At the r2SCAN+U level, orthorhombic gallium vanadate (GaVO4) (C2221, No. 20) shows a ΔE_f of -2.22 eV/atom.
According to r2SCAN+rVV10, monoclinic germanium diselenide (GeSe2) (P21/c, No. 14) has a ΔE_f of -0.29 eV/atom. Experimentally, GeSe2 (phase not stated) has a formation enthalpy of -93.2 kJ/mol (single crystal, 298.15 K, mean of two discrepant calorimetric methods, uncertainty 12 kJ/mol, fluorine combustion).
According to r2SCAN, orthorhombic CuKS2 (Cmcm, No. 63) has a ΔE_f of -0.68 eV/atom.
At the r2SCANh level, orthorhombic WCrO4 (Cmmm, No. 65) shows a ΔE_f of -2.35 eV/atom.